{"formula": "bimolecular gas-phase exchange RuOF₄ + SiH₂Cl₂ → RuH(O)F₃ + SiHCl₂F", "xc": "ωB97X-D3(BJ)", "remark": "a species has a lower, rearranged form", "Ru-H distance (new bond in the first product) [Å]": 1.56, "Ru-H Mayer bond order (new bond in the first product)": 0.89, "Hirshfeld charge on the Ru in the first product [e]": 0.88}